Compound, Case, Functional, Remark, "C 1s binding energy (referenced to the vacuum level of the adsorbate-free surface, calibrated to one measured line) [eV]"
"(-111)-oriented monoclinic HfO2 with a hydroxylated surface holding 2.3 terminal OH, 2.3 bridged OH and 2.3 H2O per square nanometre", "C atom (in C8H26N4Zr; bonded to 3 H and N; one of 8 alike) of reacted Zr(NMe2)4 (turned into C8H26N4Zr (with H2 from the slab, on O)), adsorbed at an areal density of 0.76/nm²", r²SCAN ΔSCF on r²SCAN+rVV10 geometries, "its lab check passed, but had no case like this; other products may be lower", 291.11